a free-standing (101) film of 6 cation layers cut from tetragonal (P42/nmc) ZrO2, indexed on a 3.6 × 3.6 × 5.2 Å cell, with 2 H2O taken up on each face, doped with 2 La for Zr and 1 O vacancy per 45 Å² cell, dopants in the outermost cation layer / one-shot HSE06 on r²SCAN+rVV10 orbitals and geometries (remark: not checked against measurements; includes a lasting rearrangement of the host; sensitive to the arrangement of H; the k-mesh can miss a band edge) / ionisation energy I for the face near the dopant sites: 6.73 eV / energy from the valence band maximum to the vacuum level at the far face: 7.32 eV / E_vac − E_CBM at the surface near the dopants: 1.15 eV / surface electron affinity on the side of the slab furthest from the dopant atoms: 1.74 eV / calculated Eg (counting any surface states): 5.58 eV
a free-standing (001) film of 6 cation layers cut from antipolar orthorhombic (Pbca) ZrO2, indexed on a 10.1 × 5.3 × 5.1 Å cell, with 2 × (O replaced by NH) on each face per 53 Å² cell / r²SCAN+rVV10 (remark: not checked against measurements; sensitive to the arrangement of H; the k-mesh can miss a band edge) / mean ionization potential (IP) of the top and bottom surfaces: 6.50 eV / mean of the top- and bottom-surface EAs: 2.81 eV / calculated Eg (counting any surface states): 3.69 eV
slab model of the orthorhombic Pbcn Hf₀.₅Zr₀.₅O₂ (111) surface (free-standing, 5 cation layers), Miller indices referred to a 4.9 × 5.7 × 5.2 Å cell, alternating Hf and Zr planes, 1 HF adsorbed per 48 Å² cell on each surface / one-shot HSE06 on r²SCAN+rVV10 orbitals and geometries (remark: not checked against measurements; it may have no barrier to the lower form; sensitive to the arrangement of H; only metastable; the k-mesh can miss a band edge) / ionization energy of the surface with the higher vacuum level: 8.43 eV / ionization energy (IE) on the side with the lower vacuum energy: 8.33 eV / electron affinity of the surface with the higher vacuum level: 2.40 eV / χ (surface with lower E_vac): 2.30 eV / calculated Eg (counting any surface states): 6.03 eV
a free-standing (111) film of 5 cation layers cut from non-polar orthorhombic (Pbcn) HfO2, indexed on a 4.9 × 5.7 × 5.2 Å cell, at -1.5% biaxial strain, bare / r²SCAN+rVV10 (remark: the same calculation in HSE06 missed its lab check; it may have no barrier to the lower form; only metastable; the k-mesh can miss a band edge) / E_vac − E_VBM(bulk) on the side with the higher vacuum level: 7.70 eV / bulk-referenced IP of the surface with the lower vacuum energy: 7.55 eV